- SiH₃N(C(CH₃)(NCH₃))(CH₃)* → Me-amd* + SiH₃* on the Rh(111) surface, Me-amd: N,N'-dimethylacetamidinate: rev-vdW-DF2 (remark: this method missed its lab check; it probably has a faster way to split; only an estimate, as no saddle converged; a reactant or product has no intact minimum) energy of the transition state relative to the gas-phase reactant -0.53 eV
- reaction Ru(cymene)(tmm)* → Ru(cymene)* + tmm* on Ru(0001) precovered with 10.1 H per nm², 1.59 nm² cell, cymene: p-cymene, tmm: trimethylenemethane: optB88-vdW//rev-vdW-DF2 (remark: the same calculation in rev-vdW-DF2 missed its lab check on clean surfaces' barriers; the search may have missed a lower arrangement of the layer; the path may rise further; any barrier to entering the layer is left out; only an estimate, as no saddle converged) energy of the transition state relative to the gas-phase reactant -1.18 eV
- loss of one H atom from adsorbed BH₃ to the Mo(110) surface, leaving BH₂* and H*, at a fluorine precoverage of 7.1 atoms per nm², 1.12 nm² cell: RPBE//rev-vdW-DF2 (remark: the layer rearranges into a higher form than its reference, and a lower one may exist; any barrier to entering the layer is left out) energy of the transition state relative to the gas-phase reactant -1.16 eV